Computed values

Task: estimate the DFT (r2SCAN) result for hcp Ru (11-22)[1-100] symmetric tilt grain boundary containing Ti (solute concentration at the boundary of 1 atom/0.95 nm²) (remark: this method missed its lab check).
Answer: segregation energy from a substitutional site in bulk Ru (negative if bound) (most stable site) -0.28 eV